| Crystal | Case | Method | Remark | Widest opening diameter with the most weakly bound molecule removed [Å] | Covered area fraction (van der Waals spheres) | Largest pinhole diameter [Å] | Average adsorbate height above the surface (to the top atom of each molecule) [Å] |
|---|---|---|---|---|---|---|---|
| 0.25 ML O(hcp)/Ru(0001) in the (2×2) phase | full inhibitor layer of butanethiol (bound by BuSH → C4H9S* + ½ H2), surface cell area 1.76 nm², 5.7 molecules nm⁻² | r2SCAN+rVV10 | - | 1.4 | 0.98 | 0.7 | 6.7 |
| clean (100)-oriented TiN surface | full inhibitor layer of iodoethane (bound by EtI → C2H5* + I*), surface cell area 1.78 nm², 1.7 molecules nm⁻² | r2SCAN+rVV10 | its electronic state is in doubt | 8.2 | 0.53 | 5.0 | 3.8 |